First-principles data

## gaseous Ru(CO)2(PH3), name: dicarbonyl(phosphine)ruthenium
PBE0-D3(BJ)//ωB97X-D3(BJ) results
remark: not checked against measurements
IP_vert: 6.90 eV
first adiabatic ionization energy: 6.75 eV
vertical electron affinity: 0.97 eV
adiabatic electron affinity: 1.30 eV
vertical electron detachment energy of the anion: 1.74 eV

## SiCl4 adsorbed on Ge(100)-(2×1), with one OH and one H on each dimer, and every OH on the same side of the row, coverage 0.78 per nm², intact
RPA@PBEsol//r2SCAN+rVV10 results
remark: not checked against measurements; at best metastable, as a reacted form is lower in r2SCAN+rVV10
E_ads (negative for stable adsorption): -0.29 eV

## gas-phase reaction cyclo[CH2CHCHCH2CHCHCHCH] → cyclo[CH2CHCHCHCHCHCHCH] + H
a collision-limit estimate on r2SCAN-D4//PBE0-D3(BJ) with Lindemann falloff results
remark: not checked against measurements
decadic logarithm of the maximum rate coefficient in s⁻¹ at 300 °C in 100 Pa of N2: -8.1

## Li2AuGa [No. 216], single-crystalline, specularity parameter p = 0, average over crystal orientations
r2SCAN + a Boltzmann size-effect model results
remark: not checked against measurements; its bulk resistivity comes from a calculation that missed its lab check
ρ(295 K) of a square wire, w = h = 5 nm: 25.7 μΩ-cm
ρ(295 K) of a square wire, w = h = 10 nm: 17.0 μΩ-cm
ρ(295 K) of a square wire, w = h = 20 nm: 12.6 μΩ-cm
ρ(295 K) of a square wire, w = h = 50 nm: 10.0 μΩ-cm

## PtSi [No. 62], (102) surface, outer planes as cut: Si/Si/Pt/Si at depths of 0.0/0.1/0.3/0.4 Å, axes: 5.7 × 3.6 × 6.0 Å
rev-vdW-DF2 results
remark: not checked against measurements
E_vac − EF: 5.16 eV
experimental value: PtSi (Pnma): work function 5.4 eV (300 K)

## SiH2(NHtBu)2 adsorbed on amorphous SiO2 with 4.1 OH per nm², molecular adsorption, coverage 0.69 nm⁻²
r2SCAN+rVV10 results
remark: one small patch, and a learned potential made the glass; the surface is metastable, as it has a lower form
minimum H-bond length, surface O-H···N (H···acceptor distance): 1.78 Å
maximum adsorption-induced C–N bond length change: 0.025 Å
maximum adsorption-induced Si–N bond length change: 0.019 Å

## isolated Mn⁰–Ga⁰ atom pair, pair potential normalized to the Coulomb repulsion of the bare nuclei, lowest electronic state obtained
scalar-relativistic r2SCAN results
remark: not checked against measurements
screening function φ(1.2 Å): 0.00413
screening function φ(1.3 Å): 0.00282
screening function φ(1.4 Å): 0.00189
screening function φ(1.5 Å): 0.00125
screening function φ(1.6 Å): 0.000794
screening function φ(1.8 Å): 0.000245

## clean Si(001)-2×1, reaction AsH3(g) → AsH2* + H* (dissociative adsorption; AsH2 goes to the Si atom and H to the P atom) at the two atoms of one dimer (bare Si and bare P), 2.36 nm² cell
transition-state theory on HSE06-D3(BJ)//r2SCAN+rVV10 results
remark: r2SCAN+rVV10 missed its lab check on barriers; its electronic state is in doubt; the adsorbed state is at another site
lg(k/s⁻¹), adsorbed state → TS, at 400 °C: 5.5
lg(k/s⁻¹), adsorbed state → TS, at 600 °C: 7.2
lg(k/s⁻¹), adsorbed state → TS, at 800 °C: 8.3
lg(k/s⁻¹), adsorbed state → TS, at 1000 °C: 9.1

## H2O on 4H-polytype SiC(0001) whose top Si atoms each carry one H, molecular adsorption, coverage 1.02 nm⁻²
r2SCAN+rVV10 results
E_def(surface): 0.00 eV
energy cost of distorting the adsorbate from its free geometry to its adsorbed geometry: 0.00 eV
interaction energy of the deformed adsorbate and surface: -0.10 eV
nonlocal dispersion component of E_ads: -0.06 eV
ΔZPVE upon adsorption: 0.02 eV
highest harmonic wavenumber of the adsorbate: 3884 cm^-1

## bare RuAl(110), surface Ru atom (bonded to 6 Al and 4 Ru, and to S and O of the adsorbate; 0.1 Å above the adsorbate-free surface's top heavy atom) beside reacted SOCl2 (split into OS (on Al and Ru) and 2 × Cl (on Al and Ru)), coverage 1.00 per nm²
PBEsol ΔSCF on r2SCAN+rVV10 geometries results
remark: its lab check passed, but had no case like this; its calibration, in a metal, may not carry over; other products may be lower
ruthenium 3d5/2 electron binding energy below the Fermi level after calibration against a single experimental peak: 279.04 eV

## amorphous In-Ga oxide (In:Ga = 1:1), Ga atom (bonded to 5 O; 3.74 Å from the defect) at interstitial H (charge -1; as H on metal; nearest metals Ga at 1.6 Å, Ga at 2.0 Å, Ga at 2.8 Å, In at 3.2 Å and In at 3.2 Å)
r²SCAN results
remark: not checked against measurements; a learned potential made the glass; usually not the lowest form at this charge; without the cell's charged background, about 0.2 eV higher per unit of positive charge; with the core hole its sign may differ
initial-state ΔBE(Ga 1s) vs. the Ga mean in the defect-free film: 0.06 eV
initial-state Ga 1s core-level binding energy shift relative to the same atom in the defect-free structure: -0.07 eV

## non-crystalline In–Ga–Zn oxide with [In]:[Ga]:[Zn] = 1:1:2, O atom (bonded to 1 Ga and 2 Zn; to 1 Ga and 3 Zn without the defect; 3.53 Å from the defect) at interstitial H (charge +1; as a hydroxyl; nearest metals Zn at 2.3 Å, Zn at 2.6 Å, Zn at 2.6 Å, In at 2.7 Å and In at 2.8 Å)
HSE06 on r2SCAN geometries results
remark: such values missed their lab check; a learned potential made the glass
¹⁷O NMR quadrupolar coupling parameter C_Q: -5.81 MHz

## gaseous NFCl, name: chlorofluoronitrogen
ωB97X-D3(BJ) results
E_ZPE: 0.139 eV

## wurtzite AlN [P63mc], interstitial H
r2SCAN with HSE06 band edges results
highest thermodynamically stable charge state: 1 e
q_min (lowest stable charge state): -1 e

## gas-phase dissociation SbH2Et → SbH2 + C2H5
B2GP-PLYP-D3(BJ)//ωB97X-D3(BJ) results
remark: not checked against measurements
bond dissociation energy D_0: 2.21 eV

## O_i in a-Ga-Zn-O (Ga:Zn = 5:1), peroxide site, bond lengths at q = 0: O(1)–Ga 1.88 Å, O(1)–Zn 2.33 Å, O(2)–Ga 1.96 Å, O(2)–Zn 2.05 Å
HSE06 (relaxed in HSE06) results
remark: a learned potential made the glass; not checked against measurements, and a related check on crystals missed; one site in one model
effective electron–electron correlation energy U: -0.94 eV